Calculations on nine-layer rhombohedral RuBaO3 with DFT (r2SCAN) yield a theoretical width of the forbidden gap in the insulating spin sub-band of 0.31 eV.

Calculations on RuMgSr2O6 in C2/m with DFT (r2SCAN) yield a theoretical width of the forbidden gap in the insulating spin sub-band of 1.07 eV.